Computed values

GeMnRuV (F-43m) | r2SCAN | reflectivity for light of wavelength 450 nm: 56 % | reflectivity for light of wavelength 550 nm: 66 % | reflectivity for light of wavelength 633 nm: 63 % | reflectivity for light of wavelength 650 nm: 63 %
GaMn2Ti5 (I4/mmm) | r2SCAN | reflectivity for light of wavelength 450 nm: 53 % | reflectivity for light of wavelength 550 nm: 55 % | reflectivity for light of wavelength 633 nm: 54 % | reflectivity for light of wavelength 650 nm: 55 %